Computed values

| Compound | Symmetry | Case | Method | Remark | Result |
|---|---|---|---|---|---|
| orthorhombic Lu2SSe2 | No. 71 | uniaxially strained by -1% along [001] | SevenNet-0 (machine-learned potential) | - | total energy per atom referenced to zero strain 0.471 meV per atom; applied uniaxial stress (σ > 0 for tension) -0.562 GPa |
| VPt3 | Pm-3m | +3% biaxial strain in the (001) plane, other dimensions held | CHGNet 0.3.0 (machine-learned potential) | - | total energy per atom referenced to zero strain 34.66 meV per atom; mean in-plane stress σ∥ (positive = tensile) 11.56 GPa |
| monoclinic Se4V2Zn | No. 12 | +1.5% biaxial strain parallel to (001) | PET-OMAD-S (machine-learned potential) | - | total energy per atom referenced to zero strain 3.439 meV per atom; mean in-plane stress σ∥ (positive = tensile) 2.015 GPa |
| orthorhombic Al5CoCu2NiRu | No. 38 | uniaxially strained by -2.4% along [001] | PET-OMat-S (machine-learned potential) | - | total energy per atom referenced to zero strain 4.777 meV per atom; applied uniaxial stress (σ > 0 for tension) -4.905 GPa |
| YGaSnSi | P4/mmm | +1% biaxial strain in the (110) plane | PBEsol | - | total energy per atom referenced to zero strain 1.699 meV per atom; mean in-plane stress σ∥ (positive = tensile) 1.365 GPa |
| Li2MgSiS4 | I-4 | -2% biaxial strain in the (001) plane | PBEsol | - | total energy per atom referenced to zero strain 2.039 meV per atom; mean in-plane stress σ∥ (positive = tensile) -0.801 GPa |
| delafossite CuGaO2 | R-3m | +1.5% uniaxial strain along [11-20] | PBEsol | - | total energy per atom referenced to zero strain 1.370 meV per atom; applied uniaxial stress (σ > 0 for tension) 2.863 GPa |
| tetragonal GaMg4Sn5 | No. 123 | uniaxially strained by +3% along [110] | PET-OMAD-S (machine-learned potential) | - | total energy per atom referenced to zero strain 0.973 meV per atom; applied uniaxial stress (σ > 0 for tension) 0.491 GPa |
| BaCu2P2 | I4/mmm | +3.6% biaxial strain in the (100) plane | r²SCAN | doubtful | total energy per atom referenced to zero strain 21.51 meV per atom |
| cubic AlCoMnTa | No. 216 | +2.4% biaxial strain in (110), no Poisson relaxation | r²SCAN | - | total energy per atom referenced to zero strain 23.86 meV per atom; mean in-plane stress σ∥ (positive = tensile) 11.72 GPa |
| InGaMgO4 | R3m | -1.6% biaxial strain in the (0001) plane | PET-OMAD-S+D3(BJ) (machine-learned potential) | - | total energy per atom referenced to zero strain 5.640 meV per atom; mean in-plane stress σ∥ (positive = tensile) -4.931 GPa |
| tetragonal Ge4Nb4TaTi | No. 83 | +2.25% biaxial strain parallel to (110) | PET-MAD-S 1.6 (machine-learned potential) | - | total energy per atom referenced to zero strain 14.72 meV per atom; mean in-plane stress σ∥ (positive = tensile) 6.172 GPa |
| rhombohedral MnS2Te | No. 166 | +2% biaxial strain in (0001), no Poisson relaxation | PBEsol | - | total energy per atom referenced to zero strain 8.252 meV per atom; mean in-plane stress σ∥ (positive = tensile) 3.302 GPa |
| In5GaSb6 | C222 | +1% biaxial strain in the (010) plane | MACE-MPA-0 (machine-learned potential) | - | total energy per atom referenced to zero strain 1.026 meV per atom; mean in-plane stress σ∥ (positive = tensile) 0.467 GPa |
| monoclinic Ag9Cu | No. 12 | uniaxially strained by +1% along [001] | EAM (force field) | - | total energy per atom referenced to zero strain 0.387 meV per atom; applied uniaxial stress (σ > 0 for tension) 0.737 GPa |
| Hf3FeRh2 | P4/mmm | +2.4% biaxial strain in the (001) plane | r²SCAN | doubtful | total energy per atom referenced to zero strain 10.31 meV per atom |
| Ba2LaTaO6 | P21/c | +2.4% biaxial strain in the (010) plane, other dimensions held | PET-MAD-S 1.6 (machine-learned potential) | - | total energy per atom referenced to zero strain 16.12 meV per atom; mean in-plane stress σ∥ (positive = tensile) 6.263 GPa |
| rhombohedral ClF6K | No. 166 | -0.8% biaxial strain parallel to (11-20) | BLYP+D3 | - | total energy per atom referenced to zero strain 0.417 meV per atom; mean in-plane stress σ∥ (positive = tensile) -0.563 GPa |
| orthorhombic Ba2BiKO5 | No. 71 | -1.5% biaxial strain in (010), no Poisson relaxation | PBEsol | - | total energy per atom referenced to zero strain 5.643 meV per atom; mean in-plane stress σ∥ (positive = tensile) -3.358 GPa |
| tetragonal Ag2LaO4 | No. 88 | -0.75% biaxial strain parallel to (001) | PBEsol | - | total energy per atom referenced to zero strain 0.944 meV per atom; mean in-plane stress σ∥ (positive = tensile) -1.269 GPa |
| NiTi | P-3 | -1% biaxial strain in the (0001) plane | MEAM (force field) | - | total energy per atom referenced to zero strain 2.047 meV per atom; mean in-plane stress σ∥ (positive = tensile) -2.414 GPa |
| orthorhombic CaCd3O4 | No. 65 | -0.5% biaxial strain parallel to (001) | r²SCAN | - | total energy per atom referenced to zero strain 0.532 meV per atom; mean in-plane stress σ∥ (positive = tensile) -1.133 GPa |
| orthorhombic Au10PdW2Zn3 | No. 38 | -1.5% biaxial strain in (001), no Poisson relaxation | r²SCAN | doubtful | total energy per atom referenced to zero strain 8.377 meV per atom |
| β-tridymite SiO2 | P63/mmc | +1.5% shear strain between [11-20] and [0001] | SevenNet-l3i5 (machine-learned potential) | - | total energy per atom referenced to zero strain 0.551 meV per atom; τ 0.681 GPa |
| monoclinic Cu4HfSe6Zr | No. 6 | uniaxially strained by -1.6% along [010] | rev-vdW-DF2 | - | total energy per atom referenced to zero strain 1.896 meV per atom; applied uniaxial stress (σ > 0 for tension) -1.729 GPa |
| tetragonal O3W | No. 129 | +2.25% shear deformation between [001] and [100] | TPSS | - | total energy per atom referenced to zero strain 1.336 meV per atom; τ 1.335 GPa |
| rock-salt NY | - | uniaxially strained by +0.75% along [001] | PBEsol | - | total energy per atom referenced to zero strain 0.746 meV per atom; applied uniaxial stress (σ > 0 for tension) 2.275 GPa |
| delta-Al3Pd2 | - | +3.38% shear deformation between [0001] and [11-20] | MACE-MPA-0 (machine-learned potential) | - | total energy per atom referenced to zero strain 3.426 meV per atom; τ 1.995 GPa |
| trigonal Al4AsBi5Ga2 | No. 156 | -2% biaxial strain parallel to (11-20) | PBEsol | - | total energy per atom referenced to zero strain 6.623 meV per atom; mean in-plane stress σ∥ (positive = tensile) -1.811 GPa |
| Ti2Sn | P63/mmc | +3.6% shear strain between [1-100] and [0001] | HSE06 | - | total energy per atom referenced to zero strain 4.740 meV per atom; τ 2.260 GPa |
| rhombohedral C3Cr2Hf2 | No. 160 | -1% biaxial strain parallel to (10-10) | r²SCAN | - | total energy per atom referenced to zero strain 3.020 meV per atom; mean in-plane stress σ∥ (positive = tensile) -4.187 GPa |
| orthorhombic S2Si | No. 72 | -1.5% biaxial strain parallel to (010) | PBEsol+D3 | doubtful: it relaxed to a cell whose proportions differ from the given one's by over 8% | total energy per atom referenced to zero strain 2.327 meV per atom; mean in-plane stress σ∥ (positive = tensile) -0.961 GPa |